{"compound": "Cu(111) (clean surface)", "system": "reaction [C6H6N]* + Hf(OiPr)4 → OiPr* + [C6H6N]Hf(OiPr)3 (Hf(OiPr)4 = tetraisopropoxohafnium) at a full inhibitor layer of aniline (bound by aniline → C6H6N* + ½ H2; 5.4 per nm²), simulation cell cross-section 1.48 nm²", "method": "r2SCAN+rVV10", "remark": "a surface atom is drawn up, over an unknown barrier; an inhibitor lifts off the surface, over an unknown barrier; an unconfirmed saddle", "qB(reacting Cu, TS) from Bader charge analysis [e]": 0.58, "qB(reacting N, TS) from Bader charge analysis [e]": -1.29, "qB(reacting Hf, TS) from Bader charge analysis [e]": 2.56, "qB(reacting O, TS) from Bader charge analysis [e]": -1.17}